First-principles data

Calculations on O7Ra3Tc2 (No. 139) with DFT (r2SCAN) yield a ⟨μ_spin(Tc)⟩ including induced moments of 2.64 Bohr magnetons.
Calculations on aplowite CoSO4·4H2O with r²SCAN+U+rVV10 yield a ⟨μ_spin(Co)⟩ including induced moments of 3 Bohr magnetons.
With r²SCAN+U, we obtain for MoO7P2 (No. 4) a ⟨μ_spin(Mo)⟩ including induced moments of 2 Bohr magnetons.
With DFT (r2SCAN), we obtain for orthorhombic Al6Mn a ⟨μ_spin(Mn)⟩ including induced moments of 1 Bohr magnetons.
With DFT (r2SCAN), we obtain for Cr3S4-type FeTi2S4 (C2/m) a ⟨μ_spin(Fe)⟩ including induced moments of 2.14 Bohr magnetons.
With r²SCAN+U+rVV10, we obtain for Cl3MoS (No. 15) a ⟨μ_spin(Mo)⟩ including induced moments of 2 Bohr magnetons.
With DFT (r2SCAN), we obtain for Na2NiO6Os (No. 14) a ⟨μ_spin(Ni)⟩ including induced moments of 1.93 Bohr magnetons.
Calculations on Gd3Ga5O12 (Ia-3d) with DFT (r2SCAN) yield a ⟨μ_spin(Gd)⟩ including induced moments of 7 Bohr magnetons.
With DFT (r2SCAN), we obtain for GaSc (No. 63) a ⟨μ_spin(Sc)⟩ including induced moments of 0.18 Bohr magnetons.
With r²SCAN+U, we obtain for FeCrF5 (P-1) a ⟨μ_spin(Fe)⟩ including induced moments of 4 Bohr magnetons.
Calculations on Se2SnV (No. 194) with DFT (r2SCAN) yield a ⟨μ_spin(V)⟩ including induced moments of 1.11 Bohr magnetons.
With r²SCAN+U, we obtain for Zn2MnF6 (R3) a ⟨μ_spin(Mn)⟩ including induced moments of 5 Bohr magnetons.
Calculations on Mg4Rh5V (No. 123) with DFT (r2SCAN) yield a ⟨μ_spin(V)⟩ including induced moments of 0.52 Bohr magnetons.
Calculations on Ba2FeInO5 (No. 36) with DFT (r2SCAN) yield a ⟨μ_spin(Fe)⟩ including induced moments of 4.85 Bohr magnetons.
Calculations on Cl6SrTc (No. 148) with r²SCAN+rVV10 yield a ⟨μ_spin(Tc)⟩ including induced moments of 3 Bohr magnetons.
Calculations on C18H14CuN8O8S2 (No. 2) with r²SCAN+rVV10 yield a ⟨μ_spin(Cu)⟩ including induced moments of 1 Bohr magnetons.
With DFT (r2SCAN), we obtain for Br6Cu2NaPb (No. 15) a ⟨μ_spin(Cu)⟩ including induced moments of 0.49 Bohr magnetons.
With r²SCAN+rVV10, we obtain for Mn2HfSe6 (C2/m) a ⟨μ_spin(Mn)⟩ including induced moments of 3 Bohr magnetons.
With DFT (r2SCAN), we obtain for A-site-ordered perovskite Cr4Cu3LaO12 a ⟨μ_spin(Cr)⟩ including induced moments of 2.6 Bohr magnetons.
Calculations on MnO6TaW (No. 102) with DFT (r2SCAN) yield a ⟨μ_spin(Mn)⟩ including induced moments of 4.79 Bohr magnetons and a ⟨μ_spin(W)⟩ including induced moments of 0.94 Bohr magnetons.
Calculations on Cr2GaV3 (No. 123) with DFT (r2SCAN) (remark: With all its spins parallel, the crystal lies 26 meV per spin above this order in r2SCAN, which is far less than in the model. So its spins don't follow the model, and none of these values can be relied on) yield a ⟨μ_spin(Cr)⟩ including induced moments of 1.56 Bohr magnetons.
Calculations on EuGePd2 (No. 62) with r²SCAN+U yield a ⟨μ_spin(Eu)⟩ including induced moments of 7.12 Bohr magnetons.
Calculations on BiNi2O10Sr5 (No. 139) with DFT (r2SCAN) yield a ⟨μ_spin(Ni)⟩ including induced moments of 0.50 Bohr magnetons.
Calculations on CrNi2 (No. 139) with DFT (r2SCAN) yield a ⟨μ_spin(Cr)⟩ including induced moments of 3.67 Bohr magnetons.
Calculations on CaCoN (No. 131) with DFT (r2SCAN) yield a ⟨μ_spin(Co)⟩ including induced moments of 1.37 Bohr magnetons.
With DFT (r2SCAN), we obtain for Ca2CrO6Ru (No. 14) a ⟨μ_spin(Cr)⟩ including induced moments of 2.65 Bohr magnetons and a ⟨μ_spin(Ru)⟩ including induced moments of 2.65 Bohr magnetons.
Calculations on Sr2TiIrO6 (Fm-3m) with DFT (r2SCAN) yield a ⟨μ_spin(Ir)⟩ including induced moments of 0.97 Bohr magnetons.
Calculations on FeSb2Zr5 (No. 140) with DFT (r2SCAN) yield a ⟨μ_spin(Fe)⟩ including induced moments of 2.78 Bohr magnetons.
Calculations on MgO6Pt2Rh (No. 65) with DFT (r2SCAN) yield a ⟨μ_spin(Rh)⟩ including induced moments of 0.38 Bohr magnetons.
Calculations on C14 Laves phase EuMg2 with r²SCAN+U yield a ⟨μ_spin(Eu)⟩ including induced moments of 7.51 Bohr magnetons.
Calculations on VO2 (Pca21) with r²SCAN+U yield a ⟨μ_spin(V)⟩ including induced moments of 1 Bohr magnetons.
Calculations on F6Fe2Zn (No. 14) with r²SCAN+U yield a ⟨μ_spin(Fe)⟩ including induced moments of 4 Bohr magnetons.